First-principles data

* BaTa2S6 in P-31m: hybrid DFT (HSE06) (remark: without LO-TO splitting) maximum zone-center phonon frequency (no LO-TO splitting) 402 cm^-1
* B1 Se1 in R-3m, No. 166, (0001) in-plane biaxial strain of -1%: r2SCAN+rVV10 E(ε) − E(0) 3.048 meV per atom, average in-plane normal stress (+ tensile, − compressive) -3.010 GPa
* Br2 I1 In1 Sn1 in C2/m, No. 12: PET-MAD-S 1.6 (machine-learned potential) bulk elastic modulus 10 GPa
* Ge4 O1 S7 in Cm, No. 8: r2SCAN+rVV10 V/N 19 Å^3/atom